DFT results

ferroelectric orthorhombic HfO2, (Ta_{Hf}–N_{O}) defect complex, global-minimum configuration found for each charge state by HSE (remark: not checked against measurements) => (0/−) defect level above the top of the valence band 5.07 eV, pressure coefficient of ε(0/-1) − EV 20 meV/GPa, pressure derivative of the (0/-1) level depth below the conduction-band minimum -11 meV/GPa
HCHO/NiAl(100) (Al-terminated) by RPBE//rev-vdW-DF2 (remark: the same calculation in rev-vdW-DF2 missed its lab check) => adsorbate binding energy (negative = attractive) -2.04 eV, reaction energy to form it from the gases CH4, H2O and H2 0.32 eV
Pd2Al3 (P-3m1), free-standing [0001] NW (diameter 0.97 nm), 24 atoms per unit cell, composition Al14Pd10 by r²SCAN (remark: this method missed its lab check on elements' work functions) => work function 4.53 eV
Si(100)-(2×1), with one H on each dimer atom, reaction Si-H* + AlMe2Cl → Si-Me* + AlHMeCl (ligand's swap with surface hydrogen), 1.18 nm² cell by r2SCAN+rVV10 (remark: not checked against measurements) => forward barrier from the adsorbed state 1.06 eV, energy of the transition state with respect to the infinitely separated reactants 0.48 eV, reverse activation barrier Ea,r with respect to the adsorbed products 0.91 eV, overall kinetic barrier (largest E_later − E_earlier over all pairs of states, counting desorption) 1.06 eV